Calculated properties

CoBr$_2$, freestanding sheet, bilayer, 180° twist, Br above subsurface Br; HSEsol; magnetization M 1.0 μB/atom
ZrTaGe2Si2 (space group #5), 1 + 1 superlattice; PBE; mean density of states in a window of roughly ±0.4 eV centred on E$_F$ 0.286 states/eV per atom
tetragonal BiLiTe$_2$ (space group I4$_1$/amd); RPBE+D3 (remark: doubtful: it includes the strain energy of another functional's geometry); formation energy per atom -0.5 eV atom⁻¹
orthorhombic ordered TiSi$_{0.5}$Ge$_{0.5}$ (space group Pmmm); PET-MAD-S 1.6 (machine-learned potential); bulk modulus B 125 GPa